Simulation summary

CeLaRu4 in F-43m was studied in PET-OMat-S (machine-learned potential), where its formation energy equals -0.18 eV per atom.
Si2SbAsTe5 in P3m1 (P3m1 order with 30% unlike pairs) was studied in rev-vdW-DF2, where its formation energy equals 0.04 eV per atom.
Within GGA-PBEsol, BaHfO2S in P4/mmm is found to have a formation energy of -2.80 eV per atom.
AgIn2 in R3m was studied in SevenNet-0 (machine-learned potential), where its formation energy equals -0.02 eV per atom.
Within GGA-PBEsol, Cd3SiS in P3m1 is found to have a formation energy of 0.08 eV per atom.
Within LAK, CuIn2SbS2 in I-4m2 (remark: doubtful: it includes the strain energy of another functional's geometry) is found to have a formation energy of -0.49 eV per atom.
TaMo4 in R-3m was studied in LAK (remark: doubtful: it includes the strain energy of another functional's geometry), where its formation energy equals 0.37 eV per atom.
Within PET-OMat-S (machine-learned potential), tungsten phosphide (WP) in Fm-3m is found to have a formation energy of 0.35 eV per atom.
Ge3Si3N8 in R3 was studied in r²SCAN (remark: doubtful: it includes the strain energy of another functional's geometry), where its formation energy equals -0.66 eV per atom.
Al2PAs in R3m was studied in PET-OMat-S (machine-learned potential), where its formation energy equals -0.55 eV per atom.
Ga4In3Sb7 in R3m was studied in LDA (remark: doubtful: it includes the strain energy of another functional's geometry), where its formation energy equals -0.07 eV per atom.
CoPd in Fd-3m was studied in GGA-PBEsol (remark: doubtful: it includes the strain energy of another functional's geometry), where its formation energy equals 0.13 eV per atom.
Within rVV10, Si2SeCTe5 in P3m1 is found to have a formation energy of 0.54 eV per atom.
tantalum monocarbide (TaC) in F-43m was studied in MACE-MPA-0 (machine-learned potential), where its formation energy equals -0.09 eV per atom. Experiment gives TaC (cubic, Fm-3m) a formation enthalpy of -143.1 kJ/mol, or -0.7416 eV/atom (298 K).
Within GGA-PBEsol, MnFe2Pt4Ni5 in Pmmm is found to have a formation energy of -0.19 eV per atom.
In2AlSb3 in Imm2 was studied in PET-OMat-S (machine-learned potential), where its formation energy equals -0.12 eV per atom.
Within GGA-PBE, a sheet of Mg2GeSe6S is found to have a formation energy of -0.46 eV per atom.
Within PBE+U, EuRhAu2Si2 in Cmmm is found to have a formation energy of -0.49 eV per atom.
Within GGA-PBE, ScLuY2O6 in I-42m (remark: doubtful: it includes the strain energy of another functional's geometry) is found to have a formation energy of -2.89 eV per atom.
Mo2WS9 in P-3m1 was studied in GGA-PBEsol, where its formation energy equals -0.03 eV per atom.
WMo3STe7 in Pm was studied in r2SCAN+D3(BJ), where its formation energy equals -0.29 eV per atom.
Within GGA-PBE, Nb3Co4Si7 in Cmcm is found to have a formation energy of -0.34 eV per atom.
Within TPSS, ZrSi3O8 in P3 (remark: doubtful: it includes the strain energy of another functional's geometry) is found to have a formation energy of -2.96 eV per atom.
Within GGA-PBEsol, ZnLiAl in P4mm is found to have a formation energy of 0.01 eV per atom.
Within PET-OMat-S (machine-learned potential), ScGaIn2N4 in P-42m is found to have a formation energy of -0.48 eV per atom.
Within SevenNet-0 (machine-learned potential), LaRu3Si2 in P6/mmm (initial symmetry P63/m) is found to have a formation energy of -0.68 eV per atom.
MgTi11Si8 in P4/m was studied in AM05 (remark: doubtful: it includes the strain energy of another functional's geometry), where its formation energy equals -0.79 eV per atom.
Ta5MoC3N3 in Imm2 was studied in GGA-PBEsol, where its formation energy equals -0.75 eV per atom.
Within GGA-PBE, Cd2AuAg in Fm-3m is found to have a formation energy of -0.14 eV per atom.
Within GGA-PBEsol, ZnMnTe2 in R3m (remark: not the ground state; doubtful: it includes the strain energy of another functional's geometry) is found to have a formation energy of -0.12 eV per atom.
Within GGA-PBEsol, SnGe2SiO8 in Pmm2 is found to have a formation energy of -1.93 eV per atom.
sodium plumbite (Na2PbO2) in C2/c was studied in GGA-PBE, where its formation energy equals -1.17 eV per atom.